Simulation summary

## rhombohedral CN$_4$Ti$_4$V (space group R3m)
PBEsol results
remark: doubtful: it includes the strain energy of another functional's geometry
formation enthalpy: -1.82 eV atom⁻¹

## trigonal ordered HfSe$_{0.25}$S$_{1.75}$ (space group P3m1)
SevenNet-l3i5+D3(BJ) (machine-learned potential) results
formation enthalpy: -1.66 eV atom⁻¹